Simulation summary

Calculations on the gas-phase reaction AlEt3(PMe3) → AlEt3 + PMe3 with a collision-limit estimate on PBE0-D3(BJ) (remark: not checked against measurements) yield a log10 of an upper bound on the high-pressure rate constant in s⁻¹ (200 °C) of 7.3, a log10 of an upper bound on the high-pressure rate constant in s⁻¹ (300 °C) of 9.3 and a log10 of an upper bound on the high-pressure rate constant in s⁻¹ (400 °C) of 10.7.
With a collision-limit estimate on PBE0-D3(BJ), we obtain for the gas-phase reaction Rh(MeCp)(cod) → Rh(MeCp) + cod (cod: 1,5-cyclooctadiene) (remark: not checked against measurements) a log10 of an upper bound on the high-pressure rate constant in s⁻¹ (200 °C) of -18.1, a log10 of an upper bound on the high-pressure rate constant in s⁻¹ (300 °C) of -11.2 and a log10 of an upper bound on the high-pressure rate constant in s⁻¹ (400 °C) of -6.4.
With a collision-limit estimate on r2SCAN-D4//PBE0-D3(BJ), we obtain for the gas-phase reaction AlMeCl2(PH3) → AlMeCl2 + PH3 (remark: not checked against measurements) a log10 of an upper bound on the high-pressure rate constant in s⁻¹ (200 °C) of 10.0, a log10 of an upper bound on the high-pressure rate constant in s⁻¹ (300 °C) of 11.2 and a log10 of an upper bound on the high-pressure rate constant in s⁻¹ (400 °C) of 12.0.
Calculations on the gas-phase reaction SnMe2Cl2 → SnMe2Cl + Cl with a collision-limit estimate on ωB97M(2)//PBE0-D3(BJ) (remark: not checked against measurements) yield a log10 of an upper bound on the high-pressure rate constant in s⁻¹ (200 °C) of -26.6, a log10 of an upper bound on the high-pressure rate constant in s⁻¹ (300 °C) of -19.0 and a log10 of an upper bound on the high-pressure rate constant in s⁻¹ (400 °C) of -13.6.
Calculations on the gas-phase reaction Ti(C5Me5)(NEt2)3 → Ti(C5Me5)(NEt2)2 + NEt2 with a collision-limit estimate on ωB97M-V//PBE0-D3(BJ) (remark: not checked against measurements) yield a log10 of an upper bound on the high-pressure rate constant in s⁻¹ (200 °C) of -2.6, a log10 of an upper bound on the high-pressure rate constant in s⁻¹ (300 °C) of 1.7 and a log10 of an upper bound on the high-pressure rate constant in s⁻¹ (400 °C) of 4.6.
Calculations on the gas-phase reaction Si(allyl)(NMe2)3 → Si(NMe2)3 + allyl with a collision-limit estimate on r2SCAN-D4//PBE0-D3(BJ) (remark: not checked against measurements) yield a log10 of an upper bound on the high-pressure rate constant in s⁻¹ (200 °C) of -10.5, a log10 of an upper bound on the high-pressure rate constant in s⁻¹ (300 °C) of -5.1 and a log10 of an upper bound on the high-pressure rate constant in s⁻¹ (400 °C) of -1.4.
With a collision-limit estimate on ωB97M(2)//PBE0-D3(BJ), we obtain for the gas-phase reaction V(NCO)4 → V(NCO)3 + NCO (remark: not checked against measurements) a log10 of an upper bound on the high-pressure rate constant in s⁻¹ (200 °C) of -18.9, a log10 of an upper bound on the high-pressure rate constant in s⁻¹ (300 °C) of -12.4 and a log10 of an upper bound on the high-pressure rate constant in s⁻¹ (400 °C) of -7.8.
Calculations on the gas-phase reaction ZrCl3(OPh) → ZrCl3 + OPh with a collision-limit estimate on r2SCAN-D4//PBE0-D3(BJ) (remark: not checked against measurements) yield a log10 of an upper bound on the high-pressure rate constant in s⁻¹ (200 °C) of -25.6, a log10 of an upper bound on the high-pressure rate constant in s⁻¹ (300 °C) of -17.9 and a log10 of an upper bound on the high-pressure rate constant in s⁻¹ (400 °C) of -12.5.
Calculations on the gas-phase reaction GeMe3(OiPr) → GeMe3 + OiPr with a collision-limit estimate on CCSD(T)//PBE0-D3(BJ) (remark: not checked against measurements) yield a log10 of an upper bound on the high-pressure rate constant in s⁻¹ (200 °C) of -25.6, a log10 of an upper bound on the high-pressure rate constant in s⁻¹ (300 °C) of -17.7 and a log10 of an upper bound on the high-pressure rate constant in s⁻¹ (400 °C) of -12.2.
With a collision-limit estimate on ωB97M-V//PBE0-D3(BJ), we obtain for the gas-phase reaction Hf(NH2)2(NMe2)2 → Hf(NH2)2(NMe2) + NMe2 (remark: not checked against measurements) a log10 of an upper bound on the high-pressure rate constant in s⁻¹ (200 °C) of -23.4, a log10 of an upper bound on the high-pressure rate constant in s⁻¹ (300 °C) of -16.0 and a log10 of an upper bound on the high-pressure rate constant in s⁻¹ (400 °C) of -10.7.
Calculations on the gas-phase reaction Zr(NHtBu)4 → Zr(NHtBu)3 + NHtBu with a collision-limit estimate on r2SCAN-D4//PBE0-D3(BJ) (remark: not checked against measurements) yield a log10 of an upper bound on the high-pressure rate constant in s⁻¹ (200 °C) of -19.4, a log10 of an upper bound on the high-pressure rate constant in s⁻¹ (300 °C) of -12.4 and a log10 of an upper bound on the high-pressure rate constant in s⁻¹ (400 °C) of -7.5.
Calculations on the gas-phase reaction [GaH2F]2 → 2 GaH2F with a collision-limit estimate on ωB97M-V//PBE0-D3(BJ) (remark: not checked against measurements) yield a log10 of an upper bound on the high-pressure rate constant in s⁻¹ (200 °C) of 0.6, a log10 of an upper bound on the high-pressure rate constant in s⁻¹ (300 °C) of 3.7 and a log10 of an upper bound on the high-pressure rate constant in s⁻¹ (400 °C) of 5.8.
Calculations on the gas-phase reaction ZrCl3(SH) → ZrCl3 + SH with a collision-limit estimate on ωB97M-V//PBE0-D3(BJ) (remark: not checked against measurements) yield a log10 of an upper bound on the high-pressure rate constant in s⁻¹ (200 °C) of -22.3, a log10 of an upper bound on the high-pressure rate constant in s⁻¹ (300 °C) of -15.5 and a log10 of an upper bound on the high-pressure rate constant in s⁻¹ (400 °C) of -10.7.
With a collision-limit estimate on CCSD(T)//PBE0-D3(BJ), we obtain for the gas-phase reaction AlMeCl2(SMe2) → AlMeCl2 + Me2S (remark: not checked against measurements) a log10 of an upper bound on the high-pressure rate constant in s⁻¹ (200 °C) of 7.0, a log10 of an upper bound on the high-pressure rate constant in s⁻¹ (300 °C) of 8.9 and a log10 of an upper bound on the high-pressure rate constant in s⁻¹ (400 °C) of 10.2.
With a collision-limit estimate on ωB97M(2)//PBE0-D3(BJ), we obtain for the gas-phase reaction BF2(OH) → BF2 + OH (remark: not checked against measurements) a log10 of an upper bound on the high-pressure rate constant in s⁻¹ (200 °C) of -51.1, a log10 of an upper bound on the high-pressure rate constant in s⁻¹ (300 °C) of -39.0 and a log10 of an upper bound on the high-pressure rate constant in s⁻¹ (400 °C) of -30.5.
With a collision-limit estimate on PBE0-D3(BJ), we obtain for the gas-phase reaction Fe(chd)(CO)3 → Fe(CO)3 + chd (chd: 1,3-cyclohexadiene) (remark: not checked against measurements) a log10 of an upper bound on the high-pressure rate constant in s⁻¹ (200 °C) of -3.5, a log10 of an upper bound on the high-pressure rate constant in s⁻¹ (300 °C) of 0.8 and a log10 of an upper bound on the high-pressure rate constant in s⁻¹ (400 °C) of 3.9.
With a collision-limit estimate on r2SCAN-D4//PBE0-D3(BJ), we obtain for the gas-phase reaction GaBr3(NHMe2) → GaBr3 + HNMe2 (remark: not checked against measurements) a log10 of an upper bound on the high-pressure rate constant in s⁻¹ (200 °C) of 2.5, a log10 of an upper bound on the high-pressure rate constant in s⁻¹ (300 °C) of 5.3 and a log10 of an upper bound on the high-pressure rate constant in s⁻¹ (400 °C) of 7.3.
Calculations on the gas-phase reaction Si(OiPr)4 → Si(OiPr)3 + OiPr with a collision-limit estimate on r2SCAN-D4//PBE0-D3(BJ) (remark: not checked against measurements) yield a log10 of an upper bound on the high-pressure rate constant in s⁻¹ (200 °C) of -33.5, a log10 of an upper bound on the high-pressure rate constant in s⁻¹ (300 °C) of -23.9 and a log10 of an upper bound on the high-pressure rate constant in s⁻¹ (400 °C) of -17.1.
Calculations on the gas-phase reaction GaCl2I → GaClI + Cl with a collision-limit estimate on ωB97M-V//PBE0-D3(BJ) (remark: not checked against measurements) yield a log10 of an upper bound on the high-pressure rate constant in s⁻¹ (200 °C) of -25.9, a log10 of an upper bound on the high-pressure rate constant in s⁻¹ (300 °C) of -18.4 and a log10 of an upper bound on the high-pressure rate constant in s⁻¹ (400 °C) of -13.2.
With a collision-limit estimate on r2SCAN-D4//PBE0-D3(BJ), we obtain for the gas-phase reaction [Y(OtBu)3]2 → 2 Y(OtBu)3 (remark: not checked against measurements) a log10 of an upper bound on the high-pressure rate constant in s⁻¹ (200 °C) of -8.5, a log10 of an upper bound on the high-pressure rate constant in s⁻¹ (300 °C) of -2.8 and a log10 of an upper bound on the high-pressure rate constant in s⁻¹ (400 °C) of 1.1.
Calculations on the gas-phase reaction AlCl2(NEtMe) → AlCl(NEtMe) + Cl with a collision-limit estimate on PBE0-D3(BJ) (remark: not checked against measurements) yield a log10 of an upper bound on the high-pressure rate constant in s⁻¹ (200 °C) of -36.4, a log10 of an upper bound on the high-pressure rate constant in s⁻¹ (300 °C) of -27.1 and a log10 of an upper bound on the high-pressure rate constant in s⁻¹ (400 °C) of -20.6.
Calculations on the gas-phase reaction TeMeF → TeMe + F with a collision-limit estimate on PBE0-D3(BJ) (remark: not checked against measurements; spin-orbit coupling is treated only roughly) yield a log10 of an upper bound on the high-pressure rate constant in s⁻¹ (200 °C) of -21.2, a log10 of an upper bound on the high-pressure rate constant in s⁻¹ (300 °C) of -14.7 and a log10 of an upper bound on the high-pressure rate constant in s⁻¹ (400 °C) of -10.1.
With a collision-limit estimate on r2SCAN-D4//PBE0-D3(BJ), we obtain for the gas-phase reaction GeF2 → GeF + F (remark: not checked against measurements) a log10 of an upper bound on the high-pressure rate constant in s⁻¹ (200 °C) of -44.4, a log10 of an upper bound on the high-pressure rate constant in s⁻¹ (300 °C) of -33.8 and a log10 of an upper bound on the high-pressure rate constant in s⁻¹ (400 °C) of -26.3.
Calculations on the gas-phase reaction [La(SiMe3)3]2 → 2 La(SiMe3)3 with a collision-limit estimate on ωB97M(2)//PBE0-D3(BJ) (remark: not checked against measurements) yield a log10 of an upper bound on the high-pressure rate constant in s⁻¹ (200 °C) of -14.5, a log10 of an upper bound on the high-pressure rate constant in s⁻¹ (300 °C) of -7.9 and a log10 of an upper bound on the high-pressure rate constant in s⁻¹ (400 °C) of -3.4.